Simulation summary

- NiTaB (Cmcm, no. 63), at a pressure of 2 GPa: HSE06 theoretical bandgap 0.00 eV
- MnNaCs2H6 (P-3m1, no. 164), parallel spin configuration: CAM-B3LYP (remark: doubtful) theoretical bandgap 5.85 eV
- MgIn2S4 (magnesium thioindate) (P63mc, no. 186), under uniaxial strain of -1% in the [1-100] direction: HSE06@PBE theoretical bandgap 1.51 eV
- AlPO4 (P6422): WC theoretical bandgap 5.74 eV [measured: AlPO4 (phase not stated): optical gap = 8.1 eV]
- Cr3Al (Pm-3n): HSE06 theoretical bandgap 0.00 eV
- PdCoFe2 (Cmmm, no. 65): r2SCAN theoretical bandgap 0.00 eV
- KNbO3 (potassium metaniobate) (Pm-3m, no. 221), under uniaxial strain of +0.5% in the [001] direction: HSE06 theoretical bandgap 2.83 eV
- Pt3NiMgS5O3 (Cm, no. 8): HSE06 theoretical bandgap 0.00 eV